DFT results

When CaMgPd2Si2 [P-3m1] (+1% uniaxial strain along [11-20], other dimensions held) is calculated with DFT (PBEsol), the calculated band gap is 0.0 eV. When FeC4O4 [Ibam] (+2% uniaxial strain along [100]) is calculated with r²SCAN0, the calculated band gap is 4.2 eV.